Simulation summary

r2SCAN meta-GGA predicts that intermetallic MnRh5Zn2 [I4/mmm] has a resistivity × MFP, worst axis of 14.9 ×10⁻¹⁶ Ω m². r2SCAN meta-GGA gives the zirconium silver boride ZrAgB [P-3m1] a resistivity × MFP, worst axis of 38.0 ×10⁻¹⁶ Ω m². r2SCAN meta-GGA predicts that YScTeSe [R3m] has a resistivity × MFP, worst axis of 195 ×10⁻¹⁶ Ω m². r2SCAN meta-GGA predicts that intermetallic Ca2Cu15Zn2 [R-3m] has a resistivity × MFP, worst axis of 12.0 ×10⁻¹⁶ Ω m². r2SCAN meta-GGA predicts that Sc5GeO5 [C2/m] has a resistivity × MFP, worst axis of 75.8 ×10⁻¹⁶ Ω m². r2SCAN meta-GGA gives intermetallic Fe2NiIr5 [I4/mmm] a resistivity × MFP, worst axis of 19.1 ×10⁻¹⁶ Ω m². r2SCAN meta-GGA gives intermetallic MgZr3Zn2 [P4/mmm] a resistivity × MFP, worst axis of 45.9 ×10⁻¹⁶ Ω m². r2SCAN meta-GGA gives the lanthanum rhodium nitride LaRhN3 [Cmmm] a resistivity × MFP, worst axis of 44.6 ×10⁻¹⁶ Ω m².